First-principles data

Calculations on silicon contacted by amorphous Ti₀.₃₃Si₀.₆₇ (sample 4) with In in place of Si at site 2 of plane 2 (4 neighboring Si atoms) with HSE06 + SOC yield an impurity segregation energy from the bulk of -0.857 eV and a shift in the Schottky barrier for electrons of 0.292 eV.
With PET-MAD (a learned potential), we obtain for the Rh Σ11(113) grain boundary with O at interstitial site 1 a segregation energy per defect of -0.874 eV, an E_GB of -0.739 J/m2 and an excess volume of 0.884 Å.
Calculations on Pb migration along O-Si⁴⁺-O at the Si(110)/SiO₂ interface under +5.0% strain (model A, around site 12, Si-O-Si angles 131° and 129°) with PET-MAD (a learned potential) yield a formation energy referenced to the atom in crystalline Si of 2.42 eV and an energy change ΔE of the diffusion jump of 0.416 eV.
With PET-MAD (a learned potential), we obtain for the Cu Σ17(410) GB with S interstitials at both site 1 and site 2 a segregation energy per defect of -0.933 eV and an excess volume of 1.56 Å.
Calculations on the P dopant occupying Si site 1 in the amorphous Ti₀.₅₀Si₀.₅₀ contact film on Si (wide sample 3, neighboring atoms: 2 Ti and 3 Si) with PET-MAD (a learned potential, unrelaxed) yield an impurity segregation energy from the bulk of -0.406 eV.
With PET-MAD (a learned potential), we obtain for a Σ3(111) grain boundary in W with its roomy atom taken out and its tight atom taken out a segregation energy per defect of -3.17 eV, an E_GB of 2.37 J/m2 and an excess volume of 0.326 Å.
Calculations on a (101̄1) grain boundary in Ru with C at interstitial site 2 and a vacancy at the expanded site with PET-MAD (a learned potential) yield a segregation energy per defect of -0.41 eV and an excess volume of 1.26 Å.
Calculations on Ge hopping along Si³⁺-Si³⁺-O at a Si(110)/SiO2 interface, model H (entry 10: Si-Si 2.32 Å, Si-O-Si 122°) at +4.0% strain with r2SCAN (CP2K, on a learned potential's structure) yield a formation energy referenced to the atom in crystalline Si of 2.91 eV and an energy change ΔE of the diffusion jump of 0.294 eV.
With PET-MAD (a learned potential, unrelaxed), we obtain for the amorphous Ti₀.₅₀(Si,Ge)0.50 contact to Si₀.₅Ge₀.₅ with Sb replacing Ge in the film (wide sample 6, site 9, neighbouring atoms 4 Ti, 1 Ge and 1 Si) an impurity segregation energy from the bulk of -1.32 eV.
With the mean of r2SCAN and BEEF-vdW, we obtain for oxygen on a monolayer of Re on Ir on Pd(111) at -3.5% strain a ΔE_ads(O, θ = 1/4 ML) of -3.18 eV, a differential adsorption energy of oxygen on going from 1/4 to 1/2 monolayer of -3.12 eV, an incremental adsorption energy of O from 1/2 to 1 ML coverage of -2.84 eV, a wavenumber of the perpendicular mode of adsorbed O at 1/4 ML of 557 1/cm and a swap energy of the two topmost layers of the oxygen-covered surface of 0.61 eV per atom.
Calculations on the tellurium hop along the 144° Si(II)–O–Si(III) linkage (no. 28) at the +3.0%-strained Si(110)/SiO₂ interface (model C) with r2SCAN (VASP, relaxed, arrangements: 3, test path: True) yield an energy change ΔE of the diffusion jump of 0.868 eV and a hopping barrier of 1.27 eV.
With CCSD(T) at the basis limit, we obtain for the insertion BF + H₃Si–GeH₃ → H₃Si–BF–GeH₃ an activation barrier for insertion of 108.35 kJ/mol, an energy of reaction of -133.38 kJ/mol and a S–T splitting of the inserting fragment of 352.78 kJ/mol.